Calculated properties

Formula & System & Theory & Remark & log10[k_des,mol (s⁻¹)] at 250 °C \\
\hline
amorphous SiO2 surface with an OH density of 4.1 nm⁻² & MoO2Cl2 adsorbed on a full inhibitor layer of (dimethylamino)dimethyl(3,3,3-trifluoropropyl)silane (bound by SiMe2(C2H4CF3)(NMe2) + H* → SiC5H10F3* + C2H7N; 2.1 per nm²), simulation cell cross-section 1.45 nm² & transition-state theory on ωB97M-V//r2SCAN+rVV10 & not checked against measurements; one patch of a glass that a learned potential made; the slab has a lower form; with estimated vibrations & 12.6 \\